Calculated properties

* magnesium indium selenide MgIn2Se4 (P21/m): r²SCAN+rVV10 net magnetization 0.00 Bohr magnetons per atom
* Ag3IrC6N6 (Cm): r2SCAN net magnetization 0.00 Bohr magnetons per atom
* Sc-Ir-Sn compound ScIrSn (P-62m): r2SCAN net magnetization 0.00 Bohr magnetons per atom
* sodium magnesium zinc phosphide NaMgZn3P3 (R3m): PBEsol net magnetization 0.00 Bohr magnetons per atom
* NaCoC2O6 (P-31c): r2SCAN net magnetization 0.00 Bohr magnetons per atom
* Be2SiSe4 (I-4): r2SCAN net magnetization 0.00 Bohr magnetons per atom
* calcium lutetium rhenium oxide CaLuReO6 (P2): r2SCAN net magnetization 0.00 Bohr magnetons per atom
* rhombohedral BaTiO3 (R3m): HSE06+D3 net magnetization 0.00 Bohr magnetons per atom
* LaFe2P2 (I4/mmm): PBEsol net magnetization 0.00 Bohr magnetons per atom
* hafnium titanium carbide Hf5Ti2C (P-3m1): r2SCAN net magnetization 0.00 Bohr magnetons per atom
* Cd4P2Se (P42/nmc): r2SCAN net magnetization 0.00 Bohr magnetons per atom
* AuPH2 (P4222): r²SCAN+rVV10 net magnetization 0.00 Bohr magnetons per atom
* CF7Cl (Cm): rev-vdW-DF2 net magnetization 0.00 Bohr magnetons per atom
* In2SeS (P4/nmm): r²SCAN+rVV10 net magnetization 0.00 Bohr magnetons per atom
* copper mercury aluminum bromide CuHgAlBr6 (P1): r²SCAN+D4 net magnetization 0.00 Bohr magnetons per atom
* Ag-Cd-Al compound AgCdAl8 (P-3m1): r2SCAN net magnetization 0.00 Bohr magnetons per atom
* thallium tantalum bromide TlTaBr6 (C2/c): r²SCAN+rVV10 net magnetization 0.00 Bohr magnetons per atom
* barium calcium chloride Ba2CaCl6 (P-62m): r2SCAN net magnetization 0.00 Bohr magnetons per atom
* lanthanum beryllium silicide La2BeSi3 (P-6m2): r2SCAN net magnetization 0.00 Bohr magnetons per atom
* Rb-Ag-Pb-Bi compound Rb4AgPbBi2 (Pma2): r²SCAN+rVV10 net magnetization 0.00 Bohr magnetons per atom
* strontium yttrium copper selenide SrYCuSe3 (Cmcm): r2SCAN net magnetization 0.00 Bohr magnetons per atom
* barium titanium fluoride BaTiF6 (R-3m): r²SCAN+rVV10 net magnetization 0.00 Bohr magnetons per atom
* CaPO3F (P21/m): r2SCAN net magnetization 0.00 Bohr magnetons per atom
* cobalt thorium nitride CoTh2N3 (Immm): r2SCAN net magnetization 0.00 Bohr magnetons per atom
* KYCO3F2 (Pm): BEEF-vdW net magnetization 0.00 Bohr magnetons per atom
* BaPt2Ga2 (I4/mmm): r2SCAN net magnetization 0.00 Bohr magnetons per atom
* lanthanum chloride LaCl2 (I4/mmm): r²SCAN+rVV10 net magnetization 0.00 Bohr magnetons per atom
* AgMoO6As (P212121): r²SCANh net magnetization 0.00 Bohr magnetons per atom
* Zr3C (P63/mmc): PBEsol net magnetization 0.00 Bohr magnetons per atom
* wurtzite CuCl (P63mc): r2SCAN net magnetization 0.00 Bohr magnetons per atom
* cesium sodium lithium chloride CsNaLi3Cl5 (Pmc21): r2SCAN net magnetization 0.00 Bohr magnetons per atom
* RbTh2Se6 (Immm): r²SCAN+rVV10 net magnetization 0.00 Bohr magnetons per atom